Within PBEsol, a rutile TiO2 supercell (8 formula units) containing 1 oxygen vacancy and 2 Y substituting for Ti (SnO2-clamped (101) epitaxial film, most stable arrangement identified, space group P1, ideal rutile axis convention, fixed-strain monodomain values at 0 K) (remark: the same calculation in r2SCAN+rVV10 missed its lab check; undoped rutile TiO2 comes out much too soft) is found to have a cross-plane relative permittivity ε_r from the D–E chord between ±1 MV/cm of 40.1, an induced out-of-plane polarisation at a field of 1 MV/cm, in the stiffer sense of 3.45 μC cm⁻² and an out-of-plane W_st at 1 MV/cm (stiffer field polarity) of 1.71 J/cm³.